Pt$_3$SnSe$_8$ (space group P-3m1) was studied in r2SCAN+D3(BJ), where its density of states within about 0.4 eV of the Fermi energy equals 0.137 states/eV per atom. SnAl$_5$W$_2$Hf$_4$ (space group Cm) (near configuration) was studied in hybrid DFT (HSE06), where its density of states within about 0.4 eV of the Fermi energy equals 0.422 states/eV per atom. Mo-site Cu ($\mathrm{Cu_{Mo}}$) in alpha-molybdenum diboride (space group P6/mmm) (doped with 12.5% copper) was studied in WC, where its density of states within about 0.4 eV of the Fermi energy equals 0.453 states/eV per atom. Nb-site Ta ($\mathrm{Ta_{Nb}}$) (site 1 of 2) in Nb$_4$B$_2$SnAs (space group P-6m2) (1 in every 16 substituted) was studied in DFT (r2SCAN), where its density of states within about 0.4 eV of the Fermi energy equals 0.340 states/eV per atom. Within HSE12, Al$_2$Co (space group P4/mmm) is found to have a density of states within about 0.4 eV of the Fermi energy of 0.240 states/eV per atom. ScCu4ZnAl2 (space group P4/mmm) was studied in hybrid DFT (HSE06), where its density of states within about 0.4 eV of the Fermi energy equals 0.293 states/eV per atom. Ti-site Bi ($\mathrm{Bi_{Ti}}$) (site 2 of 5) in Al$_2$V$_3$Ti$_5$N$_6$ (space group P3m1) (doped with 20% bismuth) was studied in mBEEF, where its density of states within about 0.4 eV of the Fermi energy equals 0.416 states/eV per atom. Pt-site Au ($\mathrm{Au_{Pt}}$) (next to 12 Pt) in PdPt$_7$ (space group Fm-3m) (1 in every 28 substituted) was studied in MS-B86bl, where its density of states within about 0.4 eV of the Fermi energy equals 1.501 states/eV per atom.